At the PBE+D3(BJ) level, NbMoS₂Se₂ (Pm, monoclinic) (remark: doubtful) shows a density of states N(E) averaged over approximately E_F ± 0.4 eV of 0.499 states/eV per atom.